First-principles data

Within r²SCAN+rVV10, a free-standing ZrO$_{2}$ slab (parent phase: tetragonal P42/nmc, orientation: (100), cation layers: 8) (indices referred to a 3.6 × 3.6 × 5.2 Å cell, 1 O adsorbed as peroxide per 37 Å² surface cell on each side) (remark: not checked against measurements) is found to have an E(parent bulk) − E(monoclinic P21/c bulk) of 60.9 meV per cation.